{"compound": "C54-TiSi2", "system": "uniaxial [100] strain of +2.4%, laterally clamped", "method": "MACE-MPA-0 (machine-learned potential)", "lowest ω_opt(Γ) (< 0 if imaginary) [1/cm]": 176.5}